DFT results

Q: What does HSE06 give for W₅Ti₃ in P-4m2?
A: The calculated energy band gap is 0.00 eV.

Task: estimate the AM05 result for Pt₂CuGa in P4/mmm (on the lattice of Pt2CuAl).
Answer: average DOS within approximately ±0.2 eV of the Fermi level 0.189 states/eV per atom and mean Fermi speed 5.836 10⁵ m/s

Task: estimate the PBEsol result for CaMgO2 in Pmmn (+0.8% biaxial strain in the (001) plane).
Answer: static k value 33.3

Q: What does HSE06 give for CdMg₂O₃ in P3m1?
A: The formation energy from the elements is -2.08 eV atom⁻¹.

Task: estimate the PET-OMat-S (machine-learned potential) result for ZrRhCoAl in F-43m (remark: not the ground state).
Answer: bulk modulus 164 GPa

Q: What does optB88-vdW give for rubidium bisulfide in P2₁/m?
A: The average volume per atom is 25.6 Å^3/atom.

Task: estimate the PBEsol result for TlKCl₂ in R-3m (remark: without LO-TO splitting).
Answer: maximum zone-center phonon frequency (no LO-TO splitting) 152 cm-1

Q: What does r2SCAN give for CrNi2Ag in P4/mmm (at 10 GPa)?
A: The average volume per atom is 11.7 Å^3/atom.